Simulation summary

## Ge(111), with one H on each top Ge atom, etch step (*Ge)3Ge(NH2) + HCl(g) → (*Ge)2GeCl(NH2) + *GeH (HCl breaking the Ge-Ge back bond), 1.25 nm² cell
transition-state theory on ωB97M-V//r2SCAN+rVV10 results
remark: r2SCAN+rVV10 missed its lab check on barriers; a higher saddle may lie on the way
log10 of the pseudo-first-order rate constant in s⁻¹ per free site, from the gas at 1 Torr and 25 °C: -23.0
log10 of the pseudo-first-order rate constant in s⁻¹ per free site, from the gas at 1 Torr and 250 °C: -12.1
log10 of the pseudo-first-order rate constant in s⁻¹ per free site, from the gas at 1 Torr and 600 °C: -6.1
base-10 logarithm of the forward rate constant in s⁻¹ at 25 °C, with the adsorbed state as the initial state: -21.0
base-10 logarithm of the forward rate constant in s⁻¹ at 250 °C, with the adsorbed state as the initial state: -6.4
base-10 logarithm of the forward rate constant in s⁻¹ at 600 °C, with the adsorbed state as the initial state: 1.5

## non-crystalline Si₂N₂O with functional groups at areal densities of 1.7 nm⁻² (NH₂), 3.4 nm⁻² (OH) and 3.4 nm⁻² (NH), etch step (*NH)2(*O)Si(OH) + HF(g) → (*NH)2SiF(OH) + *OH (HF breaking the Si-O back bond), fourfold-coordinated Si, initially 1.62/1.66 Å from its O neighbors and 1.70/1.73 Å from its N neighbors, 1.66 Å bond dissociates, 1.18 nm² simulation cell
transition-state theory on HSE06-D3(BJ)//r2SCAN+rVV10 results
remark: r2SCAN+rVV10 missed its lab check on barriers; a higher saddle may lie on the way; its edge-sharing tetrahedra may be unusually reactive; one patch of a glass that a learned potential made; one site of one small amorphous model; the surface is metastable, as it has a lower form
common logarithm of the rate in s⁻¹ per empty site for crossing the barrier from the gas at 1 Torr and 250 °C: -8.0
common logarithm of the rate in s⁻¹ per empty site for crossing the barrier from the gas at 1 Torr and 600 °C: -3.7
log10 of the forward rate constant (s⁻¹) at 25 °C, starting from the adsorbed reactant: -19.9
log10 of the forward rate constant (s⁻¹) at 250 °C, starting from the adsorbed reactant: -5.8
log10 of the forward rate constant (s⁻¹) at 600 °C, starting from the adsorbed reactant: 1.7

## α-cristobalite SiO2(101) with 4.9 single silanols per nm², reaction O-TiBr3* + H2O → O-TiBr2(OH)* + HBr (co-reactant's ligand exchange; following O-H* + TiBr4 → O-TiBr3* + HBr; the grafted Ti is bonded to one O of the surface), 1.63 nm² cell
transition-state theory on RPBE//r2SCAN+rVV10 results
remark: r2SCAN+rVV10 missed its lab check on barriers
log_10 r for barrier crossing from the gas phase (r in s⁻¹ per unoccupied site, p = 1 Torr, T = 100 °C): -5.1
log_10 r for barrier crossing from the gas phase (r in s⁻¹ per unoccupied site, p = 1 Torr, T = 200 °C): -3.9
log_10 r for barrier crossing from the gas phase (r in s⁻¹ per unoccupied site, p = 1 Torr, T = 300 °C): -3.2
log_10 r for barrier crossing from the gas phase (r in s⁻¹ per unoccupied site, p = 1 Torr, T = 400 °C): -2.6
log_10 k(100 °C) for barrier crossing by the adsorbed reactant (k in s⁻¹): 3.5
log_10 k(200 °C) for barrier crossing by the adsorbed reactant (k in s⁻¹): 5.3

## Si(100)-(2×1), with one Br on each dimer atom, etch step (*Si)2SiBr2 + HCl(g) → (*Si)SiBr2Cl + *SiH (HCl breaking the Si-Si back bond; once the site has reacted with 1 Br2), 1.18 nm² cell
transition-state theory on rev-vdW-DF2//r2SCAN+rVV10 results
remark: r2SCAN+rVV10 missed its lab check on barriers; a barrierless path may exist; a lower path may exist; includes the strain of a crowded layer; one ligand starts as a bridge to another atom
common logarithm of the rate in s⁻¹ per empty site for crossing the barrier from the gas at 1 Torr and 25 °C: -25.7
common logarithm of the rate in s⁻¹ per empty site for crossing the barrier from the gas at 1 Torr and 250 °C: -13.8
common logarithm of the rate in s⁻¹ per empty site for crossing the barrier from the gas at 1 Torr and 600 °C: -7.2
log10 of the forward rate constant (s⁻¹) at 25 °C, starting from the adsorbed reactant: -19.7
log10 of the forward rate constant (s⁻¹) at 250 °C, starting from the adsorbed reactant: -6.4

## otherwise H-covered Ge(001) with a (2×1) reconstruction, reaction Ge2H6(g) → Ge2H5* + H* (dissociative adsorption; Ge2H5 goes to the Ge atom and H to the Sn atom) at the two atoms of one dimer (bare Ge and bare Sn), 2.56 nm² simulation cell
transition-state theory on HSE06-D3(BJ)//r2SCAN+rVV10 with a ωB97M-V cluster correction results
remark: r2SCAN+rVV10 missed its lab check on barriers
lg(r/s⁻¹) per free surface site, gas → TS, 1 Torr, 300 °C: -3.7
lg(r/s⁻¹) per free surface site, gas → TS, 1 Torr, 400 °C: -2.8
lg(r/s⁻¹) per free surface site, gas → TS, 1 Torr, 500 °C: -2.2
base-10 logarithm of the rate constant (s⁻¹) at 300 °C, with the adsorbed state as the initial state: 2.0
base-10 logarithm of the rate constant (s⁻¹) at 400 °C, with the adsorbed state as the initial state: 3.6
base-10 logarithm of the rate constant (s⁻¹) at 500 °C, with the adsorbed state as the initial state: 4.8

## a-Al₂O₃ with 7.2 F/nm², ligand transfer F* + Zn(C2H5)2 → C2H5* + ZnF(C2H5), which hands C2H5 to a top Al atom (originally bonded to 2 O and 2 F), in-plane supercell area: 1.11 nm2
transition-state theory on r2SCAN+rVV10 results
remark: this method missed its lab check on barriers; one patch of a glass that a learned potential made; the products lie above the transition state; the surface is metastable, as it has a lower form
log10 of the pseudo-first-order rate constant in s⁻¹ per free site, from the gas at 1 Torr and 150 °C: 2.9
log10 of the pseudo-first-order rate constant in s⁻¹ per free site, from the gas at 1 Torr and 250 °C: 2.3
log10 of the pseudo-first-order rate constant in s⁻¹ per free site, from the gas at 1 Torr and 350 °C: 1.9
base-10 logarithm of the forward rate constant in s⁻¹ at 150 °C, with the adsorbed state as the initial state: 6.5
base-10 logarithm of the forward rate constant in s⁻¹ at 250 °C, with the adsorbed state as the initial state: 7.6
base-10 logarithm of the forward rate constant in s⁻¹ at 350 °C, with the adsorbed state as the initial state: 8.4

## β-Si3N4(0001) with 6.0 NH2 and 6.0 NH per nm², etch step (*N)2(*NH)SiBr + H2O(g) → (*N)2(*NH)Si(OH) + HBr(g) (H2O replacing Br), 1.50 nm² cell
transition-state theory on rev-vdW-DF2//r2SCAN+rVV10 results
remark: r2SCAN+rVV10 missed its lab check on barriers; the saddle may be that of another motion
common logarithm of the rate in s⁻¹ per empty site for crossing the barrier from the gas at 1 Torr and 25 °C: -13.0
common logarithm of the rate in s⁻¹ per empty site for crossing the barrier from the gas at 1 Torr and 250 °C: -5.9
common logarithm of the rate in s⁻¹ per empty site for crossing the barrier from the gas at 1 Torr and 600 °C: -2.0
log10 of the forward rate constant (s⁻¹) at 25 °C, starting from the adsorbed reactant: -9.0
log10 of the forward rate constant (s⁻¹) at 250 °C, starting from the adsorbed reactant: 0.9
log10 of the forward rate constant (s⁻¹) at 600 °C, starting from the adsorbed reactant: 6.3

## bare anatase TiO2(101), ligand transfer O* + MoF6 → O-MoF5* + F*, which hands F to a top Ti atom (originally bonded to 5 O), 1.55 nm² cell
transition-state theory on r2SCAN+rVV10 results
remark: not checked against measurements; a barrierless path may exist; a lower path may exist
log10 of the pseudo-first-order rate constant in s⁻¹ per free site, from the gas at 1 Torr and 150 °C: 4.2
log10 of the pseudo-first-order rate constant in s⁻¹ per free site, from the gas at 1 Torr and 250 °C: 3.6
log10 of the pseudo-first-order rate constant in s⁻¹ per free site, from the gas at 1 Torr and 350 °C: 3.3
base-10 logarithm of the forward rate constant in s⁻¹ at 150 °C, with the adsorbed state as the initial state: 8.8
base-10 logarithm of the forward rate constant in s⁻¹ at 250 °C, with the adsorbed state as the initial state: 9.4
base-10 logarithm of the forward rate constant in s⁻¹ at 350 °C, with the adsorbed state as the initial state: 9.8

## non-crystalline HfF₄, ligand transfer F* + HBr → Br* + HF, which hands Br to a top Hf atom (originally bonded to 6 F), in-plane supercell area: 1.39 nm2
transition-state theory on HSE06-D3(BJ)//r2SCAN+rVV10 results
remark: r2SCAN+rVV10 missed its lab check on barriers; one site of one small amorphous model; the products lie above the transition state
log10 of the pseudo-first-order rate constant in s⁻¹ per free site, from the gas at 1 Torr and 150 °C: 2.7
log10 of the pseudo-first-order rate constant in s⁻¹ per free site, from the gas at 1 Torr and 250 °C: 2.6
log10 of the pseudo-first-order rate constant in s⁻¹ per free site, from the gas at 1 Torr and 350 °C: 2.5
base-10 logarithm of the forward rate constant in s⁻¹ at 150 °C, with the adsorbed state as the initial state: 8.2
base-10 logarithm of the forward rate constant in s⁻¹ at 250 °C, with the adsorbed state as the initial state: 9.1
base-10 logarithm of the forward rate constant in s⁻¹ at 350 °C, with the adsorbed state as the initial state: 9.7

## clean C(100)-(2×1) diamond with symmetric dimers, etch step CF4(g) → CF3 (on 1 C) + F (on 1 C) (CF4 breaking its C-F bond), lateral cell size: 1.01 nm²
transition-state theory on r2SCAN+rVV10 results
remark: not checked against measurements; r2SCAN+rVV10's magnetism here may be an artefact
common logarithm of the rate in s⁻¹ per empty site for crossing the barrier from the gas at 1 Torr and 25 °C: -27.1
common logarithm of the rate in s⁻¹ per empty site for crossing the barrier from the gas at 1 Torr and 250 °C: -14.0
common logarithm of the rate in s⁻¹ per empty site for crossing the barrier from the gas at 1 Torr and 600 °C: -6.8
log10 of the forward rate constant (s⁻¹) at 25 °C, starting from the adsorbed reactant: -20.4
log10 of the forward rate constant (s⁻¹) at 250 °C, starting from the adsorbed reactant: -6.0

## Si0.5Ge0.5(100), with OH on each dimer's Si and H on its Ge, on alternate sides of the row, etch step (*GeH)(*Si)2Si(OH) + H2O(g) → (*Si)2Si(OH)2 + *GeH2 (H2O breaking the Si-Ge dimer bond), at a site where one Si atom starts bonded to O at 1.66, Si at 2.35, Si at 2.37, Ge at 2.47 Å, 1.22 nm² cell
transition-state theory on HSE06-D3(BJ)//r2SCAN+rVV10 results
remark: r2SCAN+rVV10 missed its lab check on barriers; one random arrangement of the alloy
log10 of the pseudo-first-order rate constant in s⁻¹ per free site, from the gas at 1 Torr and 25 °C: -11.0
log10 of the pseudo-first-order rate constant in s⁻¹ per free site, from the gas at 1 Torr and 250 °C: -5.3
log10 of the pseudo-first-order rate constant in s⁻¹ per free site, from the gas at 1 Torr and 600 °C: -2.2
base-10 logarithm of the forward rate constant in s⁻¹ at 25 °C, with the adsorbed state as the initial state: -10.3
base-10 logarithm of the forward rate constant in s⁻¹ at 250 °C, with the adsorbed state as the initial state: -0.7
base-10 logarithm of the forward rate constant in s⁻¹ at 600 °C, with the adsorbed state as the initial state: 4.4

## H-covered 3C-SiC(001)-2×1, reaction AlCH3(g) + H* → AlH(CH3)* (insertion in a surface bond) at a surface Si atom, 1.52 nm² cell
transition-state theory on r2SCAN+rVV10 results
remark: not checked against measurements
lg(r/s⁻¹) per free surface site, gas → TS, 1 Torr, 1100 °C: 2.0
lg(r/s⁻¹) per free surface site, gas → TS, 1 Torr, 1350 °C: 2.2
lg(r/s⁻¹) per free surface site, gas → TS, 1 Torr, 1600 °C: 2.4
base-10 logarithm of the rate constant (s⁻¹) at 1100 °C, with the adsorbed state as the initial state: 10.3
base-10 logarithm of the rate constant (s⁻¹) at 1350 °C, with the adsorbed state as the initial state: 10.7
base-10 logarithm of the rate constant (s⁻¹) at 1600 °C, with the adsorbed state as the initial state: 11.0